First-principles data

We ran DFT (r2SCAN) on In2Se2TeS (C2/m) (2/2 superlattice) and found that its enthalpy of formation is -0.46 eV per atom.
We ran DFT-PBEsol on FeIr2Co (P4/mmm) and found that its enthalpy of formation is -0.02 eV per atom.
When Ba8PbGeP2 (P4/mmm) (2/2 superlattice) is calculated with HSEsol, the volume per atom is 40.4 Å³/atom.
We ran r2SCAN+D3(BJ) on a 2D form of germanium phosphide (GeP) (bilayer, 180° twist, P on top of Ge) (remark: doubtful) and found that its VBM depth below vacuum is 5.37 eV.